Simulation summary

Task: estimate the r²SCAN result for Rh₃NpH (Pm-3m).
Answer: D(EF) 0.82 per eV per atom

Q: What does r²SCAN give for anhydrous calcium sulfate (CaSO₄) (P6₂22)?
A: The electron DOS effective mass is 0.65 m_0, the effective density of states at the conduction band edge at 300 K is 1.3e+19 per cm³, the E_CB2 − E_CB1 is 1.34 eV, the valence-band hole effective mass is 4.7 m_0, the valence-band density-of-states effective mass is 4.2 m_0 and the effective density of states in the valence band at 300 K is 2.1e+20 per cm³.

Task: estimate the r2SCAN+U result for W₃NbNa₂K₂O₁₂ (Pmm2).
Answer: volume 12.2 Å3/atom

Q: What does r2SCAN+rVV10 shifted to the HSE06 gap give for Mg₃LaAs₃ (P6₃/mmc)?
A: The theoretical absorption onset energy minus bandgap is 0.70 eV, the photon energy at which the direct absorption coefficient reaches 10 μm⁻¹ is 2.27 eV, the α at 589 nm (direct transitions only) is 4.8 per μm and the maximum theoretical PV efficiency for a 0.5-micrometer-thick absorber (direct absorption only) is 14.2 %.